Crystal  Case  Method  Remark  Initial-state ΔBE(Ge 2p) due to the defect (avg. of 2 atoms, 3.8 Å from defect center) [eV]  Defect-induced initial-state ΔEB(Si 2p) for one atom at a distance of 3.9 Å from the defect center [eV]  Initial-state ΔBE(Si 2p) due to the defect (avg. of 2 atoms, 4.1 Å from defect center) [eV]  Initial-state ΔBE(O 1s) due to the defect (avg. of 2 atoms, 4.1 Å from defect center) [eV]  Initial-state ΔBE(Ge 2p) due to the defect (avg. of 2 atoms, 4.2 Å from defect center) [eV]
SiO2 on relaxed Si0.25Ge0.75(001)  Ge dangling bond (backed by two Ge and one Si) (charge 0; spin moment 1 μB; 0.5 Å into the Si0.25Ge0.75 from the interface; nearest its centre are Ge at 0.0 Å, Si at 2.4 Å and Ge at 2.5 Å) in a stack  PBEsol on HSE06 geometries  atoms' shifts narrowly missed their lab check; one small model of the interface; the alloy is an ordered stand-in  -0.02  -0.02  -0.03  -0.03  -0.01